Simulation summary

Within r2SCAN, Mn2SiY(11-20) (space group No. 160) (5.8 Å film) (remark: doubtful) is found to have a magnetic moment of 0.76 μ_B/atom.
Within HISS, a (001) thin film of Co2Pt (about 11 Å thick, with Fe for the outermost Co) (remark: doubtful: the cells may be in different spin or electronic states, so their differences needn't come from the stated change) is found to have a magnetic moment of 1.76 μ_B/atom.
Within LDA, Fe2SnU2(100) (space group No. 127) (3.6 Å film) is found to have a magnetic moment of 0.62 μ_B/atom.
As2FeRhSr(100) (space group No. 119) (4.0 Å film) was studied in PBEsol, where its magnetic moment equals 0.49 μ_B/atom.
The (10-10) surface of Fe2Co3Ge (space group P-3m1) (10.3 Å film) was studied in r2SCAN+rVV10, where its magnetic moment equals 1.82 μ_B/atom.
A (110) film of YMnAu4 (about 8 Å thick, with Pd for the outermost Au) was studied in PBEsol, where its magnetic moment equals 0.72 μ_B/atom.
Within HSE06, BaCoO5Ru (space group No. 15) (remark: doubtful) is found to have a magnetic moment of 0.12 μ_B/atom.
Within HSE06, Fe3GaTa2(10-10) (space group No. 194) (12.5 Å film) is found to have a magnetic moment of 1.20 μ_B/atom.
The (11-20) surface of BaFeO6I (space group P312) (5.2 Å film) was studied in HSE06 (remark: not the ground state; doubtful: the cell isn't fully relaxed), where its magnetic moment equals 0.11 μ_B/atom.
Co2SnU2 (space group No. 127) was studied in LDA, where its magnetic moment equals 0.22 μ_B/atom.
Within r2SCAN, a (10-10) film of Na3Sr3Sb2Bi (about 14 Å thick (on the ordered crystal's own axes), with Eu for the outermost Sr) is found to have a magnetic moment of 0.78 μ_B/atom.
Within LDA, the (001) surface of VNbO4 (space group P2/c) (10.0 Å film) is found to have a magnetic moment of 0.33 μ_B/atom.
Hf3VTe8 (space group R-3m) was studied in r2SCAN+D3(BJ) (remark: doubtful), where its magnetic moment equals 0.00 μ_B/atom.
Ag3Ti2(100) (space group No. 129) (10.0 Å film) was studied in r2SCAN, where its magnetic moment equals 0.37 μ_B/atom.
ordered PuSb0.75P0.25 (space group No. 221) was studied in r2SCAN, where its magnetic moment equals 2.50 μ_B/atom.
Within SCAN+rVV10, F6RuTl(11-20) (space group No. 166) (7.7 Å film) is found to have a magnetic moment of 0.38 μ_B/atom.
The (001) surface of Hf2CrN3 (space group Immm) (9.2 Å film) was studied in HSEsol, where its magnetic moment equals 0.57 μ_B/atom.
Within HSE06, Co3Mo2Rh3 (space group No. 6) is found to have a magnetic moment of 0.49 μ_B/atom.
Within HSE06, a two-dimensional crystal of MnSbTe (space group No. 156) (1 layer) is found to have a magnetic moment of 1.06 μ_B/atom.
Within r2SCAN, Co8Fe3Ni2 (space group No. 12) is found to have a magnetic moment of 1.83 μ_B/atom.
Within PBEsol, FePtRh2(100) (space group No. 119) (7.6 Å film) is found to have a magnetic moment of 0.98 μ_B/atom.
The (010) surface of AgMnBr3 (space group C2/m) (12.2 Å film) was studied in r2SCAN+rVV10, where its magnetic moment equals 1.00 μ_B/atom.
CoCrTi2(110) (space group No. 123) (8.4 Å film) was studied in PBEsol, where its magnetic moment equals 0.41 μ_B/atom.
A sheet of Nb3ReSe8 (space group Cm) (2 layers) was studied in rVV10, where its magnetic moment equals 0.09 μ_B/atom.